Simulation summary

Sc2Mo2Cr7Co [Cmm2], close pair / AM05 (remark: doubtful: it includes the strain energy of another functional's geometry) / E_int of the pair (< 0 for attraction) -0.150 eV
chalcopyrite ZnGeAs2 [I-42d], Ta substituting for Zn, 1 in 8 / WC (remark: doubtful: it includes the strain energy of another functional's geometry) / ΔE_sub 2.4 eV